{"compound": "Al2Ga2P3As", "space_group": "Pm", "system": "+1.6% uniaxial strain along [100], other dimensions held", "method": "HSE06@PBE", "calculated bandgap energy [eV]": 1.9}
{"compound": "orthorhombic AlAsInSb", "space_group": "Pmm2", "system": "-1% equibiaxial strain in (001)", "method": "hybrid DFT (HSE06)", "calculated bandgap energy [eV]": 0.6}